Q: What does r²SCAN+rVV10 give for dry ice (carbon dioxide)?
A: The incompressibility is 13 GPa.
In the lab, CO2 (Pa-3) shows a bulk modulus of 6.1 GPa (I).

Q: What does GGA-PBEsol give for rhombohedral LiPd2Al4 [R-3m, no. 166]?
A: The elastic shear modulus is 49 GPa and the tensile modulus is 129 GPa.

Q: What does GGA-PBEsol give for Mo2Si [P6222]?
A: The theoretical electronic band gap is 0.00 eV.

Q: What does GGA-PBEsol give for orthorhombic Rb3Cu5Se5 [C2221, no. 20]?
A: The magnetization M is 0.00 Bohr magnetons per atom.